DFT results

When the reaction Rh(Me-amd)(CO)2* → Rh(CH3NC(CH3)NCH2)(CO)2* + H* on Rh(111) (Me-amd: N,N'-dimethylacetamidinate) is calculated with RPBE//rev-vdW-DF2, the activation barrier from the adsorbed reactant is 0.42 eV and the energy of the transition state relative to the gas-phase reactant is -0.56 eV.
When an O atom (neighbours Ga at 1.86 Å (which has 4 O), Ga at 1.90 Å (4 O), Ga at 2.00 Å (5 O)) in InGaZnO<sub>4</sub> (amorphous) (sample 4, generated by quenching, no defect introduced) is calculated with LAK ΔSCF on r2SCAN geometries (remark: not checked against measurements; a learned potential made the glass), the core-level O 1s binding-energy shift (relative to its element's mean in the defect-free film) is 0.61 eV.
We ran rev-vdW-DF2 on an ordered monolayer of the phosphonic acid C12H11O3P (R-PO(OH)2 → RPO3H* + ½ H2, R = biphenyl-4-yl) on bare Cu(111) (5.21 molecules per nm², 2 per cell) (remark: this kind of calculation missed its lab check; such tilts were far too large) and found that its mean tilt of the tails from the surface normal is 14 degrees.
When the reaction O-H* + Hf(NO3)4 → O-Hf(NO3)3* + HNO3 at a full inhibitor layer of (dimethylamino)trimethylsilane (bound by SiMe3(NMe2) + H* → SiC3H9* + C2H7N; 2.8 per nm²) on amorphous SiO2 with 4.1 OH per nm² (1.45 nm² cell, gas at 10 Pa) is calculated with transition-state theory on ωB97M-V//r2SCAN+rVV10 (remark: not checked against measurements; one patch of a glass that a learned potential made; the slab has a lower form; with estimated vibrations), the log10 of the rate constant of the reaction from the adsorbed state in s⁻¹ (250 °C) is -8.9.
When reacted MeSO3H (split into CH3O3S (on Hf) and H (on O)) on hydroxylated monoclinic HfO2(-111), with 2.3 terminal OH and 2.3 bridging OH per nm² (coverage 0.76 per nm²) is calculated with r2SCAN on r2SCAN+rVV10 geometries (remark: other products may be lower), the shift of the vacuum level by the adsorbate (relative to the adsorbate-free surface) is -0.35 eV.
When a surface Ru atom (bonded to 2 H and 9 Ru, and to C of the adsorbate; level with the adsorbate-free surface's top heavy atom; one of 3 alike) beside intact adsorbed CH2 on Ru(0001) with one fcc-bound H atom per top-layer Ru atom (surface coverage 0.99 nm⁻²) is calculated with RPBE ΔSCF on r2SCAN+rVV10 geometries (remark: a bond of the surface opens), the core-level Ru 3d5/2 binding energy (from the Fermi level, calibrated to one measured line) is 279.92 eV and the core-level Ru 3d5/2 binding-energy shift (relative to the substrate's own line) is -0.08 eV.
When the surface reaction cyclo[C(CH<sub>3</sub>)(SiI<sub>2</sub>)CHCHCHCH](ads) → MeCp(ads) + SiI<sub>2</sub>(ads) on PtSi(011) with Si termination (b < a < c setting) is calculated with optB88-vdW//rev-vdW-DF2 (remark: not checked against measurements), the reaction energy (each species adsorbed separately) is 0.36 eV.
We ran HSE06-D3(BJ)//r2SCAN+rVV10 on tetraisopropoxohafnium adsorbed on β-phase Si<sub>3</sub>N<sub>4</sub>(0001) covered by 6.0 OH and 6.0 NH per nm² (lateral cell area: 1.50 nm²) (remark: not checked against measurements; the slab has a lower form) and found that its molecular adsorption energy (negative if bound) is -1.66 eV.
When the etch step (*Si)2(*SiH)Si(NH2) + H2O(g) + H2O(g) → (*Si)(*SiH)Si(NH2)(OH) + *SiH + H2O(g) (H2O breaking the Si-Si back bond, with a second H2O as the proton's relay) on Si(100)-2×1 with each dimer capped by one NH<sub>2</sub> and one H and all NH<sub>2</sub> aligned along one side of the row (periodic slab with a lateral area of 1.18 nm²) is calculated with r2SCAN+rVV10, the lower bound on the transition state's imaginary frequency is 611 cm-1.
We ran B2GP-PLYP-D3(BJ)//ωB97X-D3(BJ) on TaF<sub>2</sub>(OH)⁺ formation from gas-phase TaF<sub>3</sub>(OH) (e⁻ + TaF<sub>3</sub>(OH) → TaF<sub>2</sub>(OH)⁺ + F + 2e⁻) (remark: not checked against measurements) and found that its thermochemical threshold energy at 0 K is 13.19 eV.